DFT results

According to PBEsol, the (100) surface of MgCe2Cu2 [P4/mbm] (7.7 Å film) has a DOS within ~0.2 eV of E_F of 3.233 states/eV per atom, a spin polarization near E_F of 60.58 % and a maximum spin magnetic moment on a single atom of 0.963 μ_B.
At the PBEsol level, the (010) surface of La2RhSn4 [Amm2] (11.5 Å film) shows a mean distance to the closest neighbouring atom of 2.839 angstrom and a shortest interatomic distance d_min of 2.552 angstrom.
At the MVS level, C40 tantalum digermanide shows a DOS within ~0.2 eV of E_F of 0.318 states/eV per atom.
According to HSE06, the (11-20) surface of FrRhF6 [R-3] (12.0 Å film) (remark: doubtful: the cell isn't fully relaxed) has a total magnetic moment per atom of 0.25 μB per atom.
At the MACE-MPA-0+D3(BJ) (machine-learned potential) level, the point defect O_N (site 2 of 4) in In3GaN4 [P3m1] (1-in-16 replacement) shows a substitution energy E_sub of -2.63 eV.
At the SCAN+rVV10 level, SmAu2Si2 [I4/mmm] shows a DOS within ~0.2 eV of E_F of 1.028 states/eV per atom, a spin polarization near E_F of 74.09 % and a maximum spin magnetic moment on a single atom of 5.371 μ_B.
At the optB88-vdW level, the point defect In_Ge (site 2 of 3) in SnGe3Si10 [R3m] (1-in-9 replacement) (remark: doubtful: it includes the strain energy of another functional's geometry) shows a substitution energy E_sub of 0.86 eV.
At the rVV10 level, Cr substituting for Nb in ZrNbTe4 [P-3m1] (1 in 4) shows a lattice parameter a of 3.897 angstrom, a c-axis lattice parameter of 13.46 angstrom, an average bond length at the dopant site (6 nearest neighbors) of 2.791 angstrom and a change in cell volume per atom of 0.329 %.
According to SevenNet-l3i5 (machine-learned potential), Cd substituting for In in In2GaAlTe4 [I-42m] (1 in 8) (remark: doubtful: the cell's symmetry or starting geometry may have kept it from a lower structure) has a substitution energy E_sub of 0.38 eV.
According to r2SCAN+rVV10, the point defect Ni_Ir in IrIn6 [P4/mmm] (1-in-4 replacement) has a DOS within ~0.4 eV of E_F of 0.442 states/eV per atom.
According to r2SCAN+D3(BJ)-ATM, the (11-20) surface of Ag2Cu5 [R-3m] (4.0 Å film) has a WF of 4.29 eV.
At the PBEsol level, Ti3Pd4Sb4 [I-42m] shows an average volume per atom of 20.7 Å³/atom.